Relaxed structures from a DFT study of Ni(CH2CHCH2)Cp adsorbed on Ni/Si-terminated NiSi(111) precovered with 4.3 I per nm²

They can include metastable forms and reference structures, such as a clean host or a free molecule. Learned potentials proposed many of the starting structures, and made any amorphous part.

A slab (C8H10I5Ni43Si48), relaxed in rev-vdW-DF2 with the first 51 atoms held:
114
Lattice="12.2077 0 0 -3.6401 9.4845 0 0 0 27.5" pbc="T T F"
Si 10.925 0.632 6
Si 5.643 3.794 6
Si 0.36 6.955 6
Ni 10.224 2.833 6.214
Ni 4.942 5.995 6.214
Ni -0.341 9.156 6.214
Si 5.426 0.475 6.349
Si 0.144 3.637 6.349
Si 7.069 6.798 6.349
Si 1.746 1.488 6.425
Si 8.671 4.65 6.425
Si 3.389 7.811 6.425
Ni 3.874 2.291 6.56
Ni -1.409 5.453 6.56
Ni 5.516 8.614 6.56
Si 8.455 1.331 6.774
Si 3.172 4.492 6.774
Si -2.11 7.654 6.774
Ni 6.365 2.25 7.511
Ni 1.083 5.412 7.511
Ni 8.008 8.573 7.511
Ni -0.119 1.743 7.78
Ni 6.806 4.905 7.78
Ni 1.523 8.066 7.78
Si 9.998 2.662 8.517
Si 4.716 5.824 8.517
Si -0.567 8.985 8.517
Ni 2.372 1.702 8.731
Ni 9.297 4.863 8.731
Ni 4.015 8.025 8.731
Si 6.102 0.357 8.942
Si 4.499 2.505 8.866
Si 0.82 3.518 8.942
Si -0.783 5.667 8.866
Si 7.745 6.68 8.942
Si 6.142 8.828 8.866
Ni 8.229 1.16 9.077
Ni 2.947 4.321 9.077
Ni -2.336 7.483 9.077
Si 0.603 0.2 9.291
Si 7.528 3.361 9.291
Si 2.246 6.522 9.291
Ni 10.721 1.119 10.028
Ni 5.438 4.28 10.028
Ni 0.156 7.441 10.028
Ni 4.236 0.612 10.296
Ni -1.046 3.773 10.296
Ni 5.879 6.934 10.296
Si 2.147 1.531 11.033
Si 9.072 4.692 11.033
Si 3.789 7.854 11.033
Ni 6.71 0.559 11.235
Ni 1.441 3.743 11.204
Ni 8.339 6.91 11.276
Si 8.85 1.38 11.419
Si 3.591 4.541 11.42
Si -0.118 5.553 11.447
Si -1.713 7.702 11.404
Si 6.795 8.722 11.394
Si 5.161 2.39 11.457
Ni 2.037 6.314 11.536
Ni 0.387 0.04 11.6
Ni 7.306 3.166 11.56
Si -0.301 2.245 11.796
Si 6.585 5.38 11.78
Si 1.299 8.535 11.828
Ni 2.826 0.01 12.62
Ni 9.727 3.113 12.743
Ni 4.428 6.307 12.727
Ni 3.262 2.667 12.847
Ni -2.016 5.776 12.798
Ni 4.939 8.953 12.83
Si 6.562 0.291 13.6
Si 1.255 3.553 13.563
Si 8.146 6.551 13.645
Ni 7.402 8.797 13.565
Ni 5.781 2.56 13.665
Ni 0.445 5.741 13.657
Si 2.505 6.617 13.842
Si 7.834 3.487 13.895
Si 9.593 1.118 14.043
Ni -0.45 1.897 14.001
Ni 6.319 5.085 13.969
Si -1.103 7.521 13.98
Si -2.71 9.376 14.008
Si 4.202 4.309 14.106
Ni 1.059 8.305 14.067
Si 4.201 1.062 14.177
Si -1.116 4.19 14.29
Si 5.823 7.35 14.325
H 3.643 6.766 16.172
C 5.708 7.518 16.221
I 0.44 1.173 16.351
I 8.569 1.558 16.441
H 5.783 8.602 16.437
H 6.638 7.079 16.614
I 0.628 9.469 16.557
I 3.005 4.111 16.66
I -1.459 4.861 16.717
C 4.464 6.976 16.869
H 7.507 4.726 17.086
H 5.823 2.668 17.521
C 6.825 4.62 17.928
Ni 4.778 5.299 17.98
C 5.943 3.542 18.158
C 4.072 7.169 18.203
H 3.013 7.116 18.468
H 4.708 7.732 18.892
C 6.589 5.576 18.959
H 7.076 6.545 19.052
C 5.223 3.781 19.4
H 4.476 3.121 19.831
C 5.631 5.026 19.899
H 5.271 5.517 20.799

A slab (C8H10I5Ni43Si48), relaxed in rev-vdW-DF2 with the first 51 atoms held:
114
Lattice="12.2077 0 0 -3.6401 9.4845 0 0 0 27.5" pbc="T T F"
Si 10.925 0.632 6
Si 5.643 3.794 6
Si 0.36 6.955 6
Ni 10.224 2.833 6.214
Ni 4.942 5.995 6.214
Ni -0.341 9.156 6.214
Si 5.426 0.475 6.349
Si 0.144 3.637 6.349
Si 7.069 6.798 6.349
Si 1.746 1.488 6.425
Si 8.671 4.65 6.425
Si 3.389 7.811 6.425
Ni 3.874 2.291 6.56
Ni -1.409 5.453 6.56
Ni 5.516 8.614 6.56
Si 8.455 1.331 6.774
Si 3.172 4.492 6.774
Si -2.11 7.654 6.774
Ni 6.365 2.25 7.511
Ni 1.083 5.412 7.511
Ni 8.008 8.573 7.511
Ni -0.119 1.743 7.78
Ni 6.806 4.905 7.78
Ni 1.523 8.066 7.78
Si 9.998 2.662 8.517
Si 4.716 5.824 8.517
Si -0.567 8.985 8.517
Ni 2.372 1.702 8.731
Ni 9.297 4.863 8.731
Ni 4.015 8.025 8.731
Si 6.102 0.357 8.942
Si 4.499 2.505 8.866
Si 0.82 3.518 8.942
Si -0.783 5.667 8.866
Si 7.745 6.68 8.942
Si 6.142 8.828 8.866
Ni 8.229 1.16 9.077
Ni 2.947 4.321 9.077
Ni -2.336 7.483 9.077
Si 0.603 0.2 9.291
Si 7.528 3.361 9.291
Si 2.246 6.522 9.291
Ni 10.721 1.119 10.028
Ni 5.438 4.28 10.028
Ni 0.156 7.441 10.028
Ni 4.236 0.612 10.296
Ni -1.046 3.773 10.296
Ni 5.879 6.934 10.296
Si 2.147 1.531 11.033
Si 9.072 4.692 11.033
Si 3.789 7.854 11.033
Ni 6.71 0.559 11.235
Ni 1.441 3.744 11.203
Ni 8.339 6.911 11.276
Si 8.85 1.379 11.419
Si 3.591 4.541 11.42
Si -0.118 5.553 11.447
Si -1.712 7.702 11.404
Si 6.795 8.722 11.394
Si 5.161 2.389 11.456
Ni 2.037 6.314 11.536
Ni 0.387 0.04 11.6
Ni 7.306 3.166 11.56
Si -0.3 2.245 11.795
Si 6.587 5.381 11.779
Si 1.299 8.535 11.829
Ni 2.826 0.009 12.62
Ni 9.729 3.112 12.741
Ni 4.429 6.305 12.731
Ni 3.263 2.667 12.846
Ni -2.015 5.775 12.798
Ni 4.94 8.951 12.83
Si 6.563 0.291 13.6
Si 1.255 3.552 13.561
Si 8.148 6.551 13.645
Ni 7.403 8.795 13.564
Ni 5.783 2.559 13.665
Ni 0.448 5.741 13.656
Si 2.506 6.625 13.841
Si 7.836 3.484 13.894
Si 9.596 1.117 14.04
Ni -0.448 1.896 13.999
Ni 6.323 5.084 13.968
Si -1.103 7.52 13.981
Si -2.709 9.375 14.008
Si 4.207 4.307 14.102
Ni 1.057 8.307 14.068
Si 4.201 1.063 14.177
Si -1.114 4.189 14.289
Si 5.825 7.347 14.327
H 3.636 6.807 16.199
C 5.711 7.53 16.222
I 0.444 1.175 16.35
I 8.577 1.562 16.438
H 5.776 8.618 16.42
I 2.999 4.136 16.643
H 6.645 7.108 16.621
I 0.628 9.469 16.558
I -1.454 4.863 16.716
C 4.474 6.991 16.883
H 7.504 4.717 16.999
H 5.811 2.664 17.421
C 6.838 4.598 17.851
Ni 4.798 5.29 17.956
C 5.952 3.523 18.074
C 4.112 7.16 18.229
H 3.058 7.114 18.514
C 6.63 5.533 18.906
H 4.768 7.701 18.917
H 7.129 6.495 19.011
C 5.258 3.74 19.335
H 4.514 3.075 19.766
C 5.686 4.971 19.853
H 5.348 5.444 20.77

A slab (C8H10I5Ni43Si48), relaxed in rev-vdW-DF2 with the first 51 atoms held:
114
Lattice="12.2077 0 0 -3.6401 9.4845 0 0 0 27.5" pbc="T T F"
Si 10.925 0.632 6
Si 5.643 3.794 6
Si 0.36 6.955 6
Ni 10.224 2.833 6.214
Ni 4.942 5.995 6.214
Ni -0.341 9.156 6.214
Si 5.426 0.475 6.349
Si 0.144 3.637 6.349
Si 7.069 6.798 6.349
Si 1.746 1.488 6.425
Si 8.671 4.65 6.425
Si 3.389 7.811 6.425
Ni 3.874 2.291 6.56
Ni -1.409 5.453 6.56
Ni 5.516 8.614 6.56
Si 8.455 1.331 6.774
Si 3.172 4.492 6.774
Si -2.11 7.654 6.774
Ni 6.365 2.25 7.511
Ni 1.083 5.412 7.511
Ni 8.008 8.573 7.511
Ni -0.119 1.743 7.78
Ni 6.806 4.905 7.78
Ni 1.523 8.066 7.78
Si 9.998 2.662 8.517
Si 4.716 5.824 8.517
Si -0.567 8.985 8.517
Ni 2.372 1.702 8.731
Ni 9.297 4.863 8.731
Ni 4.015 8.025 8.731
Si 6.102 0.357 8.942
Si 4.499 2.505 8.866
Si 0.82 3.518 8.942
Si -0.783 5.667 8.866
Si 7.745 6.68 8.942
Si 6.142 8.828 8.866
Ni 8.229 1.16 9.077
Ni 2.947 4.321 9.077
Ni -2.336 7.483 9.077
Si 0.603 0.2 9.291
Si 7.528 3.361 9.291
Si 2.246 6.522 9.291
Ni 10.721 1.119 10.028
Ni 5.438 4.28 10.028
Ni 0.156 7.441 10.028
Ni 4.236 0.612 10.296
Ni -1.046 3.773 10.296
Ni 5.879 6.934 10.296
Si 2.147 1.531 11.033
Si 9.072 4.692 11.033
Si 3.789 7.854 11.033
Ni 6.718 0.592 11.24
Ni 8.37 6.899 11.185
Ni 1.424 3.739 11.269
Si 8.858 1.377 11.406
Si 5.165 2.398 11.412
Si 3.576 4.552 11.419
Si -0.133 5.556 11.409
Si -1.703 7.698 11.412
Si 6.806 8.704 11.451
Ni -3.255 9.468 11.528
Ni 7.306 3.209 11.617
Ni 2.022 6.36 11.602
Si -0.35 2.205 11.823
Si 6.616 5.411 11.794
Si 1.33 8.563 11.799
Ni 9.733 3.159 12.617
Ni 4.488 6.334 12.65
Ni -0.845 9.429 12.731
Ni 3.293 2.606 12.81
Ni -2.016 5.833 12.843
Ni 4.919 8.938 12.82
Si 8.196 6.738 13.535
Si 6.541 0.29 13.599
Ni 5.714 2.494 13.628
Si 1.267 3.406 13.611
Ni 0.474 5.633 13.597
Ni 7.381 8.917 13.655
Si 0.872 0.308 13.823
Si 9.455 1.194 14.003
Si 7.835 3.023 14.009
Si 4.248 4.354 13.981
Ni 6.438 5.072 14.001
Si 2.591 6.194 14.003
Ni 1.188 8.149 13.999
Ni -0.598 1.975 14.066
Si -1.006 7.448 14.104
Si -1.127 4.206 14.172
Si 4.164 0.972 14.267
Si 5.836 7.349 14.292
I 7.639 4.503 16.243
C 3.755 1.189 16.281
H 1.508 1.535 16.311
I 2.069 7.457 16.412
C 2.504 1.934 16.488
I -1.931 7.603 16.549
H 3.752 0.126 16.572
I -1.031 3.211 16.587
I 5.86 7.968 16.774
C 4.775 2.079 16.883
C 2.798 3.269 16.857
H 5.828 1.828 16.994
H 2.076 4.079 16.954
C 4.218 3.364 17.074
H 4.762 4.26 17.37
Ni 3.344 2.049 18.408
H 0.946 1.211 19.378
C 1.873 1.671 19.724
H -0.656 9.288 19.682
C 3.019 0.868 19.935
H 5.189 0.922 20.059
C 4.271 1.509 20.101
H 1.769 2.64 20.223
H 4.34 2.463 20.634

A slab (C8H10I5Ni43Si48), relaxed in rev-vdW-DF2 with the first 51 atoms held:
114
Lattice="12.2077 0 0 -3.6401 9.4845 0 0 0 27.5" pbc="T T F"
Si 10.925 0.632 6
Si 5.643 3.794 6
Si 0.36 6.955 6
Ni 10.224 2.833 6.214
Ni 4.942 5.995 6.214
Ni -0.341 9.156 6.214
Si 5.426 0.475 6.349
Si 0.144 3.637 6.349
Si 7.069 6.798 6.349
Si 1.746 1.488 6.425
Si 8.671 4.65 6.425
Si 3.389 7.811 6.425
Ni 3.874 2.291 6.56
Ni -1.409 5.453 6.56
Ni 5.516 8.614 6.56
Si 8.455 1.331 6.774
Si 3.172 4.492 6.774
Si -2.11 7.654 6.774
Ni 6.365 2.25 7.511
Ni 1.083 5.412 7.511
Ni 8.008 8.573 7.511
Ni -0.119 1.743 7.78
Ni 6.806 4.905 7.78
Ni 1.523 8.066 7.78
Si 9.998 2.662 8.517
Si 4.716 5.824 8.517
Si -0.567 8.985 8.517
Ni 2.372 1.702 8.731
Ni 9.297 4.863 8.731
Ni 4.015 8.025 8.731
Si 6.102 0.357 8.942
Si 4.499 2.505 8.866
Si 0.82 3.518 8.942
Si -0.783 5.667 8.866
Si 7.745 6.68 8.942
Si 6.142 8.828 8.866
Ni 8.229 1.16 9.077
Ni 2.947 4.321 9.077
Ni -2.336 7.483 9.077
Si 0.603 0.2 9.291
Si 7.528 3.361 9.291
Si 2.246 6.522 9.291
Ni 10.721 1.119 10.028
Ni 5.438 4.28 10.028
Ni 0.156 7.441 10.028
Ni 4.236 0.612 10.296
Ni -1.046 3.773 10.296
Ni 5.879 6.934 10.296
Si 2.147 1.531 11.033
Si 9.072 4.692 11.033
Si 3.789 7.854 11.033
Ni 6.718 0.592 11.24
Ni 8.37 6.899 11.185
Ni 1.425 3.739 11.27
Si 8.858 1.376 11.406
Si 5.165 2.398 11.411
Si 3.577 4.551 11.42
Si -0.133 5.555 11.409
Si -1.703 7.697 11.412
Si 6.806 8.704 11.451
Ni -3.255 9.468 11.528
Ni 7.306 3.209 11.616
Ni 2.023 6.36 11.603
Si -0.35 2.205 11.824
Si 6.616 5.41 11.795
Si 1.331 8.563 11.798
Ni 9.734 3.158 12.616
Ni 4.489 6.333 12.65
Ni -0.845 9.428 12.729
Ni 3.294 2.605 12.81
Ni -2.015 5.832 12.843
Ni 4.92 8.938 12.82
Si 8.196 6.737 13.535
Si 6.542 0.289 13.599
Ni 5.715 2.493 13.627
Si 1.268 3.404 13.613
Ni 0.475 5.63 13.596
Ni 7.382 8.916 13.654
Si 0.873 0.306 13.823
Si 9.456 1.193 14.003
Si 7.836 3.022 14.009
Si 4.249 4.352 13.982
Ni 6.439 5.071 14.001
Si 2.592 6.189 14.004
Ni 1.19 8.146 13.997
Ni -0.597 1.974 14.067
Si -1.005 7.446 14.102
Si -1.126 4.204 14.172
Si 4.166 0.969 14.263
Si 5.837 7.348 14.292
I 7.639 4.501 16.244
C 3.76 1.176 16.274
H 1.513 1.523 16.317
I 2.073 7.452 16.412
C 2.51 1.919 16.496
I -1.929 7.596 16.549
H 3.758 0.111 16.558
I -1.029 3.207 16.587
I 5.863 7.97 16.774
C 4.783 2.06 16.881
C 2.805 3.249 16.881
H 5.837 1.808 16.983
H 2.084 4.058 16.991
C 4.227 3.341 17.094
H 4.772 4.233 17.398
Ni 3.362 2.004 18.411
H 0.984 1.098 19.368
H -0.594 9.202 19.621
C 1.905 1.564 19.723
C 3.064 0.775 19.906
H 5.234 0.862 20.019
C 4.306 1.432 20.084
H 1.787 2.516 20.251
H 4.363 2.371 20.643

A slab (C8H10I5Ni43Si48), relaxed in rev-vdW-DF2 with the first 51 atoms held:
114
Lattice="12.2077 0 0 -3.6401 9.4845 0 0 0 27.5" pbc="T T F"
Si 10.925 0.632 6
Si 5.643 3.794 6
Si 0.36 6.955 6
Ni 10.224 2.833 6.214
Ni 4.942 5.995 6.214
Ni -0.341 9.156 6.214
Si 5.426 0.475 6.349
Si 0.144 3.637 6.349
Si 7.069 6.798 6.349
Si 1.746 1.488 6.425
Si 8.671 4.65 6.425
Si 3.389 7.811 6.425
Ni 3.874 2.291 6.56
Ni -1.409 5.453 6.56
Ni 5.516 8.614 6.56
Si 8.455 1.331 6.774
Si 3.172 4.492 6.774
Si -2.11 7.654 6.774
Ni 6.365 2.25 7.511
Ni 1.083 5.412 7.511
Ni 8.008 8.573 7.511
Ni -0.119 1.743 7.78
Ni 6.806 4.905 7.78
Ni 1.523 8.066 7.78
Si 9.998 2.662 8.517
Si 4.716 5.824 8.517
Si -0.567 8.985 8.517
Ni 2.372 1.702 8.731
Ni 9.297 4.863 8.731
Ni 4.015 8.025 8.731
Si 6.102 0.357 8.942
Si 4.499 2.505 8.866
Si 0.82 3.518 8.942
Si -0.783 5.667 8.866
Si 7.745 6.68 8.942
Si 6.142 8.828 8.866
Ni 8.229 1.16 9.077
Ni 2.947 4.321 9.077
Ni -2.336 7.483 9.077
Si 0.603 0.2 9.291
Si 7.528 3.361 9.291
Si 2.246 6.522 9.291
Ni 10.721 1.119 10.028
Ni 5.438 4.28 10.028
Ni 0.156 7.441 10.028
Ni 4.236 0.612 10.296
Ni -1.046 3.773 10.296
Ni 5.879 6.934 10.296
Si 2.147 1.531 11.033
Si 9.072 4.692 11.033
Si 3.789 7.854 11.033
Ni 6.71 0.559 11.235
Ni 1.441 3.743 11.203
Ni 8.339 6.911 11.277
Si 8.85 1.38 11.419
Si 3.591 4.541 11.42
Si -0.118 5.553 11.447
Si -1.713 7.703 11.404
Si 6.795 8.722 11.395
Si 5.161 2.39 11.456
Ni 2.037 6.314 11.536
Ni 0.387 0.04 11.6
Ni 7.306 3.167 11.56
Si -0.3 2.245 11.795
Si 6.586 5.381 11.78
Si 1.298 8.535 11.829
Ni 2.826 0.01 12.62
Ni 9.727 3.113 12.742
Ni 4.428 6.306 12.73
Ni 3.262 2.667 12.846
Ni -2.016 5.776 12.798
Ni 4.939 8.953 12.83
Si 6.562 0.292 13.6
Si 1.254 3.553 13.562
Si 8.146 6.552 13.646
Ni 7.402 8.797 13.565
Ni 5.782 2.561 13.665
Ni 0.446 5.742 13.657
Si 2.505 6.624 13.84
Si 7.835 3.486 13.895
Si 9.594 1.118 14.041
Ni -0.449 1.897 14.001
Ni 6.322 5.086 13.969
Si -1.103 7.521 13.981
Si -2.71 9.376 14.008
Si 4.205 4.309 14.103
Ni 1.057 8.307 14.069
Si 4.201 1.064 14.177
Si -1.116 4.191 14.289
Si 5.823 7.349 14.327
H 3.634 6.793 16.183
C 5.704 7.53 16.222
I 0.44 1.174 16.351
I 8.57 1.565 16.439
H 5.772 8.617 16.424
I 2.999 4.128 16.647
H 6.636 7.103 16.623
I 0.628 9.471 16.558
I -1.458 4.863 16.717
C 4.463 6.99 16.875
H 7.505 4.735 17.055
H 5.818 2.675 17.47
C 6.827 4.62 17.897
Ni 4.78 5.301 17.968
C 5.944 3.541 18.118
C 4.083 7.171 18.214
H 3.026 7.122 18.487
C 6.598 5.562 18.941
H 4.727 7.723 18.905
H 7.088 6.529 19.044
C 5.23 3.765 19.366
H 4.483 3.101 19.792
C 5.643 5.003 19.879
H 5.288 5.482 20.787

A slab (C8H10I5Ni43Si48), relaxed in rev-vdW-DF2 with the first 51 atoms held:
114
Lattice="12.2077 0 0 -3.6401 9.4845 0 0 0 27.5" pbc="T T F"
Si 10.925 0.632 6
Si 5.643 3.794 6
Si 0.36 6.955 6
Ni 10.224 2.833 6.214
Ni 4.942 5.995 6.214
Ni -0.341 9.156 6.214
Si 5.426 0.475 6.349
Si 0.144 3.637 6.349
Si 7.069 6.798 6.349
Si 1.746 1.488 6.425
Si 8.671 4.65 6.425
Si 3.389 7.811 6.425
Ni 3.874 2.291 6.56
Ni -1.409 5.453 6.56
Ni 5.516 8.614 6.56
Si 8.455 1.331 6.774
Si 3.172 4.492 6.774
Si -2.11 7.654 6.774
Ni 6.365 2.25 7.511
Ni 1.083 5.412 7.511
Ni 8.008 8.573 7.511
Ni -0.119 1.743 7.78
Ni 6.806 4.905 7.78
Ni 1.523 8.066 7.78
Si 9.998 2.662 8.517
Si 4.716 5.824 8.517
Si -0.567 8.985 8.517
Ni 2.372 1.702 8.731
Ni 9.297 4.863 8.731
Ni 4.015 8.025 8.731
Si 6.102 0.357 8.942
Si 4.499 2.505 8.866
Si 0.82 3.518 8.942
Si -0.783 5.667 8.866
Si 7.745 6.68 8.942
Si 6.142 8.828 8.866
Ni 8.229 1.16 9.077
Ni 2.947 4.321 9.077
Ni -2.336 7.483 9.077
Si 0.603 0.2 9.291
Si 7.528 3.361 9.291
Si 2.246 6.522 9.291
Ni 10.721 1.119 10.028
Ni 5.438 4.28 10.028
Ni 0.156 7.441 10.028
Ni 4.236 0.612 10.296
Ni -1.046 3.773 10.296
Ni 5.879 6.934 10.296
Si 2.147 1.531 11.033
Si 9.072 4.692 11.033
Si 3.789 7.854 11.033
Ni 1.435 3.723 11.223
Ni 8.361 6.901 11.21
Ni 6.701 0.58 11.274
Si 8.854 1.377 11.404
Si 5.161 2.4 11.393
Si 3.579 4.55 11.411
Si -1.701 7.676 11.405
Si 6.811 8.713 11.44
Si -0.117 5.543 11.471
Ni 2.027 6.313 11.547
Ni 7.315 3.203 11.612
Ni -3.248 9.479 11.561
Si -0.323 2.216 11.819
Si 6.613 5.405 11.795
Si 1.303 8.529 11.818
Ni 9.764 3.158 12.618
Ni -0.816 9.474 12.58
Ni 3.291 2.675 12.811
Ni 4.425 6.275 12.751
Ni 4.921 8.934 12.785
Ni -2.024 5.803 12.85
Si 6.546 0.247 13.643
Ni 5.761 2.489 13.584
Si 1.287 3.488 13.601
Si 8.176 6.693 13.58
Ni 0.457 5.738 13.692
Ni 7.37 8.873 13.661
Si 0.922 0.102 13.939
Si 2.512 6.643 13.878
Si 9.504 1.185 13.983
Ni -0.497 1.914 14.046
Si 7.875 3.026 14.021
Ni 6.454 5.05 13.99
Si -1.133 7.567 14.008
Si 4.285 4.288 14.109
Ni 1.033 8.303 14.055
Si 4.151 1.058 14.157
Si -1.074 4.171 14.187
Si 5.785 7.343 14.288
I 7.486 4.396 16.296
H -2.133 6.194 16.447
I 3.923 0.338 16.549
I 3.336 4.386 16.503
I -0.979 3.079 16.552
I 5.232 7.928 16.685
H 8.38 8.241 16.981
C -2.036 6.917 17.252
C -2.937 7.975 17.548
C -1.046 6.896 18.29
H -0.226 6.184 18.363
C -2.454 8.658 18.725
H 6.894 5.797 19.105
Ni 9.276 6.634 19.127
H 0.714 0.038 19.187
C -1.27 8.016 19.158
H 8.847 4.158 19.324
C 7.423 6.406 19.844
H -0.672 8.279 20.027
C 9.263 4.862 20.052
H 6.883 7.292 20.187
H 10.169 4.527 20.561
C 8.427 5.831 20.667
H 8.689 6.272 21.633

A slab (C8H10I5Ni43Si48), relaxed in rev-vdW-DF2 with the first 51 atoms held:
114
Lattice="12.2077 0 0 -3.6401 9.4845 0 0 0 27.5" pbc="T T F"
Si 10.925 0.632 6
Si 5.643 3.794 6
Si 0.36 6.955 6
Ni 10.224 2.833 6.214
Ni 4.942 5.995 6.214
Ni -0.341 9.156 6.214
Si 5.426 0.475 6.349
Si 0.144 3.637 6.349
Si 7.069 6.798 6.349
Si 1.746 1.488 6.425
Si 8.671 4.65 6.425
Si 3.389 7.811 6.425
Ni 3.874 2.291 6.56
Ni -1.409 5.453 6.56
Ni 5.516 8.614 6.56
Si 8.455 1.331 6.774
Si 3.172 4.492 6.774
Si -2.11 7.654 6.774
Ni 6.365 2.25 7.511
Ni 1.083 5.412 7.511
Ni 8.008 8.573 7.511
Ni -0.119 1.743 7.78
Ni 6.806 4.905 7.78
Ni 1.523 8.066 7.78
Si 9.998 2.662 8.517
Si 4.716 5.824 8.517
Si -0.567 8.985 8.517
Ni 2.372 1.702 8.731
Ni 9.297 4.863 8.731
Ni 4.015 8.025 8.731
Si 6.102 0.357 8.942
Si 4.499 2.505 8.866
Si 0.82 3.518 8.942
Si -0.783 5.667 8.866
Si 7.745 6.68 8.942
Si 6.142 8.828 8.866
Ni 8.229 1.16 9.077
Ni 2.947 4.321 9.077
Ni -2.336 7.483 9.077
Si 0.603 0.2 9.291
Si 7.528 3.361 9.291
Si 2.246 6.522 9.291
Ni 10.721 1.119 10.028
Ni 5.438 4.28 10.028
Ni 0.156 7.441 10.028
Ni 4.236 0.612 10.296
Ni -1.046 3.773 10.296
Ni 5.879 6.934 10.296
Si 2.147 1.531 11.033
Si 9.072 4.692 11.033
Si 3.789 7.854 11.033
Ni 1.427 3.73 11.24
Ni 8.362 6.892 11.17
Ni 6.695 0.593 11.263
Si 8.842 1.374 11.392
Si 5.141 2.405 11.408
Si 3.591 4.549 11.439
Si -0.143 5.554 11.432
Si -1.705 7.691 11.404
Ni 2.019 6.3 11.521
Si 6.797 8.702 11.493
Ni -3.261 9.461 11.53
Ni 7.296 3.215 11.616
Si -0.345 2.211 11.82
Si 6.587 5.406 11.81
Si 1.319 8.536 11.826
Ni 9.727 3.164 12.607
Ni 4.422 6.271 12.745
Ni -0.87 9.445 12.69
Ni 3.265 2.693 12.783
Ni -2.027 5.851 12.842
Ni 4.88 8.956 12.827
Si 8.198 6.781 13.506
Ni 5.67 2.497 13.61
Si 1.273 3.49 13.601
Ni 0.448 5.7 13.629
Si 6.492 0.322 13.696
Ni 7.345 8.951 13.733
Si 0.866 0.294 13.818
Si 2.49 6.507 13.818
Si 9.436 1.239 13.97
Si 7.788 3.034 14.012
Ni 6.389 5.082 14.012
Ni 1.068 8.297 14.032
Ni -0.582 1.998 14.053
Si -1.13 4.221 14.171
Si 5.822 7.329 14.249
Si -1.064 7.466 14.187
Si 3.963 1.11 14.306
Si 4.208 4.207 14.467
H 2.114 1.696 15.805
C 3.125 1.288 16.003
H 5.737 2.358 16.214
I 7.783 4.601 16.155
I 2.237 8.867 16.322
H 2.956 0.26 16.373
H 3.957 6.772 16.37
I -0.942 3.038 16.53
H 1.48 5.627 16.468
I 6.323 8.357 16.593
I -1.684 7.321 16.69
Ni 3.845 4.046 16.776
C 3.777 2.07 17.09
C 5.1 2.535 17.083
C 2.31 5.429 17.143
C 3.628 6.035 17.087
H 5.637 2.71 18.018
H 3.293 1.943 18.066
C 2.302 4.546 18.236
C 4.395 5.558 18.181
H 5.422 5.827 18.411
H 1.478 3.901 18.531
C 3.595 4.601 18.859
H 3.914 3.987 19.7

A slab (I5Ni42Si48), relaxed in rev-vdW-DF2 with the first 51 atoms held:
95
Lattice="12.2077 0 0 -3.6401 9.4845 0 0 0 27.5" pbc="T T F"
Si 10.925 0.632 6
Si 5.643 3.794 6
Si 0.36 6.955 6
Ni 10.224 2.833 6.214
Ni 4.942 5.995 6.214
Ni -0.341 9.156 6.214
Si 5.426 0.475 6.349
Si 0.144 3.637 6.349
Si 7.069 6.798 6.349
Si 1.746 1.488 6.425
Si 8.671 4.65 6.425
Si 3.389 7.811 6.425
Ni 3.874 2.291 6.56
Ni -1.409 5.453 6.56
Ni 5.516 8.614 6.56
Si 8.455 1.331 6.774
Si 3.172 4.492 6.774
Si -2.11 7.654 6.774
Ni 6.365 2.25 7.511
Ni 1.083 5.412 7.511
Ni 8.008 8.573 7.511
Ni -0.119 1.743 7.78
Ni 6.806 4.905 7.78
Ni 1.523 8.066 7.78
Si 9.998 2.662 8.517
Si 4.716 5.824 8.517
Si -0.567 8.985 8.517
Ni 2.372 1.702 8.731
Ni 9.297 4.863 8.731
Ni 4.015 8.025 8.731
Si 6.102 0.357 8.942
Si 4.499 2.505 8.866
Si 0.82 3.518 8.942
Si -0.783 5.667 8.866
Si 7.745 6.68 8.942
Si 6.142 8.828 8.866
Ni 8.229 1.16 9.077
Ni 2.947 4.321 9.077
Ni -2.336 7.483 9.077
Si 0.603 0.2 9.291
Si 7.528 3.361 9.291
Si 2.246 6.522 9.291
Ni 10.721 1.119 10.028
Ni 5.438 4.28 10.028
Ni 0.156 7.441 10.028
Ni 4.236 0.612 10.296
Ni -1.046 3.773 10.296
Ni 5.879 6.934 10.296
Si 2.147 1.531 11.033
Si 9.072 4.692 11.033
Si 3.789 7.854 11.033
Ni 6.711 0.564 11.229
Ni 1.44 3.741 11.195
Ni 8.36 6.909 11.248
Si 8.854 1.378 11.414
Si 3.578 4.524 11.4
Si -1.701 7.708 11.405
Si 6.808 8.716 11.411
Si 5.16 2.388 11.461
Si -0.113 5.547 11.45
Ni 2.026 6.308 11.529
Ni 0.395 0.046 11.606
Ni 7.315 3.166 11.555
Si -0.301 2.247 11.791
Si 6.601 5.387 11.791
Si 1.299 8.536 11.831
Ni 2.824 0.013 12.628
Ni 4.422 6.285 12.66
Ni 9.718 3.1 12.752
Ni -1.997 5.773 12.794
Ni 4.939 8.958 12.812
Ni 3.264 2.691 12.866
Si 6.568 0.321 13.595
Si 1.255 3.569 13.566
Si 8.196 6.559 13.629
Ni 7.4 8.795 13.599
Ni 5.777 2.572 13.662
Ni 0.449 5.747 13.672
Si 2.519 6.629 13.839
Si 7.824 3.464 13.906
Ni -0.469 1.9 13.978
Ni 6.355 5.122 13.989
Si -1.089 7.525 13.99
Si -2.704 9.375 14.034
Si 9.575 1.098 14.111
Si 4.227 4.337 14.13
Ni 1.077 8.322 14.075
Si 4.19 1.081 14.191
Si 5.831 7.317 14.237
Si -1.129 4.184 14.296
I 0.644 1.322 16.259
I 4.325 0.04 16.541
I 8.71 0.994 16.515
I 3.565 4.705 16.572
I -1.645 4.701 16.695
